DFT results

Crystal, Space group, Case, Functional, Remark, Reciprocal of the direction-averaged inverse hole effective mass [m0]
beta-copper mercury iodide, -, -2.4% [110] uniaxial strain, DFT-LDA, doubtful: the gap is so narrow that the bands may be inverted, 0.253
molybdenum disulphide, -, "nanosheet, isotropic in-plane strain of +2.4%", GLLB-SC, -, 1.600
Ba₃Ti₂SnO₉, Cmmm, -, mBJ, doubtful, 1.512
GeSn₂N₄, P2₁/m, +3% [001] uniaxial strain, TPSS, doubtful, 4.114